When YAgS2(100) (Pnma) (outermost layer S, subsurface Ag, from the bulk band edges) is calculated with HSE06, the electron affinity is 3.90 eV.